DFT results

With r²SCAN+rVV10, we obtain for a F adatom on Ir(100) a nearest-neighbour distance to Ir at the saddle point for the most facile hop of 1.95 angstrom, a saddle-point height over the outermost atom of the clean surface, lowest-energy hopping path of 1.90 angstrom, a Bader charge at the saddle point of the lowest-barrier hop of -0.60 e and an adatom local spin magnetic moment, magnitude, by Hirshfeld analysis at the saddle of the minimum-barrier hop of 0.00 μB.